Simulation summary

Formula; Space group; Method; Result
K2CuHCl6; P21/c; r2SCAN+rVV10 shifted to the HSE06 gap; "n∞ 2.03; ε_inf 4.11; RI at 589 nm 2.75; zero-frequency electronic birefringence Δn(0) 0.235; birefringence at a wavelength of 589 nm 0.525; E_onset (direct absorption, α = 1/μm) 2.09 eV"
tetragonal La2ZnIn8; P4/mmm, tetragonal; r2SCAN; volume 26 Å3/atom
triclinic C6H14N2O2Si; P-1, triclinic; r2SCAN+rVV10; average electron effective mass 2.30 mₑ
rhombohedral La2NiAl; R3m, rhombohedral; r2SCAN; "imaginary part of the interband dielectric function at 3 eV 12; imaginary part of the interband dielectric function at 5 eV 4.8"
tetragonal InAsO4; I41/a, tetragonal; r2SCAN; splitting of the top two valence bands 0.00 eV
Cu3Zn4Ga; Pmma; r2SCAN; "reflectivity for light of wavelength 450 nm 75 %; reflectivity for light of wavelength 550 nm 70 %; reflectivity for light of wavelength 633 nm 68 %; reflectivity for light of wavelength 650 nm 68 %"
orthorhombic YPtGe2; Immm, orthorhombic; r2SCAN; "modulus of rigidity (G) 58.5 GPa; tensile modulus 151 GPa; Poisson's ratio 0.29; crystallographic density Dx 9.23 g cm⁻³; bulk modulus −V(∂P/∂V) 123 GPa; Ranganathan–Ostoja-Starzewski anisotropy index 0.44"
Ag5S2F2; C2/m; r2SCAN; "free-carrier plasma energy without interband screening 2.23 eV; smallest principal value of unscreened ħω_p 1.08 eV; onset of interband transitions 0.70 eV; solar absorptance αs (opaque) 72 %; visible light transmittance of a 10 nm film 80 %; energy width ΔE of the hyperbolic window 0.45 eV"
hexagonal CaLaNi6Pt2B2; P6/mmm, hexagonal; r2SCAN; "imaginary part of the interband dielectric function at 3 eV 14; imaginary part of the interband dielectric function at 5 eV 6.7"
trigonal Cs3NaZn2Cl8; P-3m1, trigonal; r2SCAN+rVV10 shifted to the HSE06 gap; "E_onset (direct absorption, α = 1/μm) 6.14 eV; calculated onset energy in excess of the band gap Eg 0.02 eV; E_onset (direct absorption, α = 10/μm) 6.84 eV; absorption coefficient at 589 nm from direct transitions 0.00 per μm; η_max of an ideal 0.5 μm thick solar cell (direct transitions only) 0.0 %"
CsYVCl6; P312; r2SCAN+U+rVV10; effective mass of holes in the a–b plane 46 mₑ
CmTeF; P4/nmm; HSE06; "calculated smallest valence-to-conduction band separation at the same k-point 1.31 eV; calculated band gap with SOC 1.04 eV"
monoclinic Sn3GeS6; P21/m, monoclinic; r2SCAN+rVV10; formation energy from the elements -0.4 eV atom⁻¹
tetragonal La2ScAu4Al3; P-4m2, tetragonal; r2SCAN; "energy width ΔE of the hyperbolic window 0.00 eV; mean interband ε″ (800–2500 nm) 36"
Ba2V3HP6O22; P-1; r2SCAN+U; formation energy from the elements -2.7 eV atom⁻¹
tetragonal TiTaPdPt; P4mm, tetragonal; r2SCAN; "CIELAB lightness L* 79; CIE a* -3; CIELAB b* (+ yellow, − blue) 4; metric chroma C*ab 4"